We ran rev-vdW-DF2 on an ordered monolayer of the silanetriol C11H24O3Si (O-H* + R-Si(OH)3 → O-Si(OH)2R* + H2O, R = undec-10-enyl) on OH-terminated α-Al₂O₃(0001) with a bridging OH density of 15.3 nm⁻² (3.41 molecules per square nanometre, with 2 in the computational cell) (remark: this kind of calculation missed its lab check; the silanes aren't cross-linked) and found that its film thickness from the topmost atom of the uncoated substrate to the topmost atom of the monolayer, ignoring hydrogen is 11.5 Å.
When an ordered monolayer of the sulfonic acid C18H38O3S (R-SO3H → RSO3* + ½ H2, R = octadecyl) on clean RuAl(110) surface (3.19 molecules per square nanometre, with 2 in the computational cell) is calculated with rev-vdW-DF2 (remark: this kind of calculation missed its lab check; r2SCAN+rVV10's magnetism here may be an artefact), the film thickness from the topmost atom of the uncoated substrate to the topmost atom of the monolayer, ignoring hydrogen is 16.1 Å.
We ran rev-vdW-DF2 on an ordered monolayer of the silanetriol C11H27NO3Si (O-H* + R-Si(OH)3 → O-Si(OH)2R* + H2O, R = 11-aminoundecyl) on 4H-SiC(0001), with one OH on each top Si atom (3.49 molecules per nm², 2 per cell) (remark: this kind of calculation missed its lab check; on the hexagonally stacked one of this polytype's two terraces; the silanes aren't cross-linked) and found that its film thickness from the topmost atom of the uncoated substrate to the topmost atom of the monolayer, ignoring hydrogen is 11.8 Å.
We ran rev-vdW-DF2 on an ordered monolayer of the phosphonic acid C6H2F5O3P (R-PO(OH)2 → RPO3H* + H*, R = pentafluorophenyl, H* on a surface anion) on bare AlN(10-10) (4.32 molecules per nm², 2 per cell) (remark: this kind of calculation missed its lab check; protons moved, so the layer isn't quite the equation's product; the molecules pull a cation off the surface, and may etch it) and found that its film thickness from the topmost atom of the uncoated substrate to the topmost atom of the monolayer, ignoring hydrogen is 8.3 Å.
We ran rev-vdW-DF2 on an ordered monolayer of the alcohol C18H38O (R-OH → RO* + ½ H2, R = octadecyl) on clean Pt(111) (4.28 molecules per square nanometre, with 2 in the computational cell) (remark: this kind of calculation missed its lab check) and found that its film thickness from the topmost atom of the uncoated substrate to the topmost atom of the monolayer, ignoring hydrogen is 19.1 Å.
We ran rev-vdW-DF2 on an ordered monolayer of the sulfonic acid C10H5F17O3S (R-SO3H → RSO3* + ½ H2, R = 1H,1H,2H,2H-perfluorodecyl) on clean Ag(111) (2.32 molecules per square nanometre, with 1 in the computational cell) (remark: this kind of calculation missed its lab check) and found that its film thickness from the topmost atom of the uncoated substrate to the topmost atom of the monolayer, ignoring hydrogen is 11.8 Å.
We ran rev-vdW-DF2 on an ordered monolayer of the silanetriol C8H20O3Si (O-H* + R-Si(OH)3 → O-Si(OH)2R* + H2O, R = octyl) on hydroxylated m-HfO₂(-111) (terminal OH: 2.3 per nm², bridging OH: 2.3 per nm²) (4.58 molecules per square nanometre, with 2 in the computational cell) (remark: this kind of calculation missed its lab check; the silanes aren't cross-linked) and found that its film thickness from the topmost atom of the uncoated substrate to the topmost atom of the monolayer, ignoring hydrogen is 11.0 Å.
We ran rev-vdW-DF2 on an ordered monolayer of the aminosilane C22H49NSi (O-H* + R-SiMe2(NMe2) → O-SiMe2R* + HNMe2, R = octadecyl) on hydroxylated wurtzite ZnO(0001), with 5.6 bridging OH per nm² (2.77 molecules per square nanometre, with 1 in the computational cell) (remark: this kind of calculation missed its lab check; the polar slab has an unscreened field) and found that its film thickness from the topmost atom of the uncoated substrate to the topmost atom of the monolayer, ignoring hydrogen is 14.4 Å.
When an ordered monolayer of the thiol C12H26S (R-SH → RS* + ½ H2, R = dodecyl) on bare Co(0001) (5.44 molecules per nm², 2 per cell) is calculated with rev-vdW-DF2 (remark: this kind of calculation missed its lab check), the film thickness from the topmost atom of the uncoated substrate to the topmost atom of the monolayer, ignoring hydrogen is 16.1 Å.
We ran rev-vdW-DF2 on an ordered monolayer of the carboxylic acid C5H10O2 (R-COOH → RCOO* + H*, R = butyl, H* on a surface anion) on bare GaN(10-10) (2.43 molecules per nm², 2 per cell) (remark: this kind of calculation missed its lab check) and found that its film thickness from the topmost atom of the uncoated substrate to the topmost atom of the monolayer, ignoring hydrogen is 4.0 Å.
We ran rev-vdW-DF2 on an ordered monolayer of the phosphonic acid C6H6F9O3P (R-PO(OH)2 → RPO3H* + H*, R = 1H,1H,2H,2H-perfluorohexyl, H* on a surface anion) on bare monoclinic WO3(001) (3.69 molecules per nm², 2 per cell) (remark: this kind of calculation missed its lab check; protons moved, so the layer isn't quite the equation's product) and found that its film thickness from the topmost atom of the uncoated substrate to the topmost atom of the monolayer, ignoring hydrogen is 9.3 Å.
When an ordered monolayer of the carboxylic acid C13H26O2 (R-COOH → RCOO* + ½ H2, R = dodecyl) on clean θ-TaN(0001) slab terminated in Ta (4.48 molecules per square nanometre, with 1 in the computational cell) is calculated with rev-vdW-DF2 (remark: this kind of calculation missed its lab check; a carboxylate has bent over, and binds through its carbon too), the film thickness from the topmost atom of the uncoated substrate to the topmost atom of the monolayer, ignoring hydrogen is 13.8 Å.
When an ordered monolayer of the phosphonic acid C10H6F17O3P (R-PO(OH)2 → RPO3H* + H*, R = 1H,1H,2H,2H-perfluorodecyl, H* on a surface anion) on clean monoclinic ZrO₂(001) (3.73 molecules per square nanometre, with 1 in the computational cell) is calculated with rev-vdW-DF2 (remark: this kind of calculation missed its lab check), the film thickness from the topmost atom of the uncoated substrate to the topmost atom of the monolayer, ignoring hydrogen is 14.6 Å.
We ran rev-vdW-DF2 on an ordered monolayer of the phosphonic acid C18H39O3P (R-PO(OH)2 → RPO3H* + H*, R = octadecyl, H* on a surface anion) on bare tetragonal SrTiO3(001), SrO-ended (4.95 molecules per square nanometre, with 3 in the computational cell) (remark: this kind of calculation missed its lab check) and found that its film thickness from the topmost atom of the uncoated substrate to the topmost atom of the monolayer, ignoring hydrogen is 23.2 Å.
We ran rev-vdW-DF2 on an ordered monolayer of the thiol C11H24S (R-SH → RS* + ½ H2, R = undecyl) on clean Ta(110) (5.21 molecules per square nanometre, with 2 in the computational cell) (remark: this kind of calculation missed its lab check) and found that its film thickness from the topmost atom of the uncoated substrate to the topmost atom of the monolayer, ignoring hydrogen is 14.6 Å.
When an ordered monolayer of the alcohol C18H38O (R-OH → RO* + ½ H2, R = octadecyl) on clean NiAl(110) surface (3.46 molecules per square nanometre, with 2 in the computational cell) is calculated with rev-vdW-DF2 (remark: this kind of calculation missed its lab check), the film thickness from the topmost atom of the uncoated substrate to the topmost atom of the monolayer, ignoring hydrogen is 16.0 Å.
We ran rev-vdW-DF2 on an ordered monolayer of the aminosilane C16H37NSi (O-H* + R-SiMe2(NMe2) → O-SiMe2R* + HNMe2, R = dodecyl) on Si(111), with one OH on each top Si atom (2.23 molecules per square nanometre, with 2 in the computational cell) (remark: this kind of calculation missed its lab check) and found that its film thickness from the topmost atom of the uncoated substrate to the topmost atom of the monolayer, ignoring hydrogen is 8.9 Å.
We ran rev-vdW-DF2 on an ordered monolayer of the phosphonic acid C6H7O3P (R-PO(OH)2 → RPO3H* + ½ H2, R = phenyl) on bare Rh(111) (3.22 molecules per nm², 1 per cell) (remark: this kind of calculation missed its lab check) and found that its film thickness from the topmost atom of the uncoated substrate to the topmost atom of the monolayer, ignoring hydrogen is 6.9 Å.
When an ordered monolayer of the phosphonic acid C8H19O3P (R-PO(OH)2 → RPO3H* + H*, R = octyl, H* on a surface anion) on clean RuO₂(110) surface (3.4 molecules per square nanometre, with 2 in the computational cell) is calculated with rev-vdW-DF2 (remark: this kind of calculation missed its lab check; r2SCAN+rVV10's magnetism here may be an artefact; without spin, though the layer may be magnetic), the film thickness from the topmost atom of the uncoated substrate to the topmost atom of the monolayer, ignoring hydrogen is 8.2 Å.
We ran rev-vdW-DF2 on an ordered monolayer of the amine C4H11N (R-NH2 → RNH2*, R = butyl) on clean Ti(0001) (4.49 molecules per square nanometre, with 1 in the computational cell) (remark: this kind of calculation missed its lab check; r2SCAN+rVV10's magnetism here may be an artefact; without spin, though the layer may be magnetic) and found that its film thickness from the topmost atom of the uncoated substrate to the topmost atom of the monolayer, ignoring hydrogen is 7.1 Å.
When an ordered monolayer of the phosphonic acid C6H2F5O3P (R-PO(OH)2 → RPO3H* + ½ H2, R = pentafluorophenyl) on clean Au(111) (3.43 molecules per square nanometre, with 2 in the computational cell) is calculated with rev-vdW-DF2 (remark: this kind of calculation missed its lab check; without the herringbone reconstruction), the film thickness from the topmost atom of the uncoated substrate to the topmost atom of the monolayer, ignoring hydrogen is 8.5 Å.
When an ordered monolayer of the carboxylic acid C9H18O2 (R-COOH → RCOO* + ½ H2, R = octyl) on bare W₂N(001) crystallizing in the tetragonal β-Mo₂N type (5.46 molecules per square nanometre, with 1 in the computational cell) is calculated with rev-vdW-DF2 (remark: this kind of calculation missed its lab check), the film thickness from the topmost atom of the uncoated substrate to the topmost atom of the monolayer, ignoring hydrogen is 11.8 Å.
We ran rev-vdW-DF2 on an ordered monolayer of the thiol C8H18S (R-SH → RS* + H*, R = octyl, H* on a surface anion) on bare La₂O₃(0001) in its hexagonal polymorph (3.74 molecules per square nanometre, with 2 in the computational cell) (remark: this kind of calculation missed its lab check; includes a rearrangement of the surface) and found that its film thickness from the topmost atom of the uncoated substrate to the topmost atom of the monolayer, ignoring hydrogen is 9.0 Å.
We ran rev-vdW-DF2 on an ordered monolayer of the phosphonic acid C10H6F17O3P (R-PO(OH)2 → RPO3H* + H*, R = 1H,1H,2H,2H-perfluorodecyl, H* on a surface anion) on clean MgO(100) surface (3.25 molecules per square nanometre, with 2 in the computational cell) (remark: this kind of calculation missed its lab check) and found that its film thickness from the topmost atom of the uncoated substrate to the topmost atom of the monolayer, ignoring hydrogen is 15.2 Å.